Computed values

gas-phase dissociative electron attachment e⁻ + Ga(allyl)Me → Ga(allyl)⁻ (rearranged) + CH3 / ωB97M-V//ωB97X-D3(BJ) (remark: not checked against measurements) / minimum energy thermochemically required for the reaction at 0 K: 1.21 eV
gas-phase dissociative ionization e⁻ + SiF3(dmae) → SiF3 + dmae⁺ (rearranged) + 2 e⁻, dmae: 2-dimethylaminoethoxo / B2GP-PLYP-D3(BJ)//ωB97X-D3(BJ) (remark: not checked against measurements) / minimum energy thermochemically required for the reaction at 0 K: 10.35 eV